DFT results

Compound; Symmetry; lab value; Functional; Remark; E_form [eV atom⁻¹]
Nb2Ir3Pt3; Fmmm; -; DFT-PBEsol; -; -0.58
LuInNb2O8; Cm; -; rev-vdW-DF2; doubtful: it includes the strain energy of another functional's geometry; -2.73
HfRh2Pd; P4/mmm; -; PET-OMAD-S (machine-learned potential); -; -0.78
Ba2NiN2; Fmmm; -; DFT (LDA); doubtful: it includes the strain energy of another functional's geometry; -0.64
CsKHfF6; P312; -; DFT-PBEsol; -; -3.43
TiV2Ga3; Cmmm; -; PET-OMAD-S (machine-learned potential); -; -0.33
Ti3NbC2N2; Cmmm; -; r²SCAN+SOC; -; -1.40
BaAlAgGe2; I-4m2; -; DFT (LDA); doubtful: it includes the strain energy of another functional's geometry; -0.40
Cu2MnGeSe3Te; Cm; -; PET-OMat-S (machine-learned potential); -; -0.25
MgLaCu2P2; P-3m1; -; PET-OMat-S (machine-learned potential); -; -0.73
NbB2; P63/mmc; NbB2 (hexagonal, P6/mmm): formation enthalpy -246.9 kJ/mol; DFT-PBEsol; -; -0.70
Li2V2SeS5; P1; -; hybrid DFT (HSE06); -; -0.86
In5As4P; Imm2; -; MACE-MPA-0 (machine-learned potential); -; -0.24
La6As2Se3S; C2; -; DFT (r2SCAN); -; -2.19
AgCNS; C2/c; formation enthalpy 21 kcal/mol (thiocyanate, 298 K); WC; doubtful: it includes the strain energy of another functional's geometry; 0.29
Co2Ge2STe3; R3m; -; DFT (r2SCAN); -; 0.01
Ba2PtO4; Pbam; -; optB86b-vdW; -; -1.97
Sr3OSe2; P-3m1; -; DFT (LDA); doubtful: it includes the strain energy of another functional's geometry; -2.27
LaAgOSe; P4/nmm; -; r²SCAN+D3(BJ); -; -2.24
YCuRh2C; P4/mmm; -; r²SCAN+D3(BJ)-ATM; -; -0.27
VCr3Ru4; Im-3m; -; DFT-PBEsol; -; 0.11
Co2PtNi; I4/mmm; -; DFT (r2SCAN); -; -0.11
Ca2Cu3Si; R-3m; -; SG4; -; -0.22
HfTiZnIn; P4mm; -; hybrid DFT (HSE06); -; -0.15
RbSnInCl6; P312; -; vdW-DF-cx; -; -1.54
Cu2CdSnTe4; I-42m; -; DFT-PBEsol; -; -0.17
vacancy-ordered double perovskite Cs2HfCl6; -; -; r²SCAN+D3(BJ)-ATM; -; -2.40
NbVW; I4mm; -; hybrid DFT (HSE06); -; -0.01
In5AsSb4; Imm2; -; DFT (LDA); doubtful: it includes the strain energy of another functional's geometry; -0.09
LiCd2GaS4; I-42m; -; r²SCAN+D4; -; -1.05
TiMnRhSi; F-43m; -; SCAN; -; -0.83
TaNiCo4; F-43m; -; r²SCAN+rVV10; -; -0.05